Computed values

crystal, system, method, remark, result
"Si(110), with one H on each top Si atom", "reaction Si-H* + Hf(MeCp)2Me(OMe) → Si-Hf(MeCp)2(OMe)* + CH4 (Hf(MeCp)2Me(OMe) = methoxo(methyl)bis(methylcyclopentadienyl)hafnium), 1.25 nm² cell", r²SCAN+rVV10, -, length of the new Hf-Si bond in the product 3.04 Å
"OH/H-terminated Si0.5Ge0.5(100) (Si-OH and Ge-H on every dimer, alternating from side to side along the row)", "reaction HfCl4 → HfCl3* + Cl* (opening one of the surface's Si-Si bonds), A = 1.22 nm² per cell", r²SCAN+rVV10, one random arrangement of the alloy, length of the new Hf-Si bond in the product 2.61 Å; length of the new Cl-Si bond in the product 2.13 Å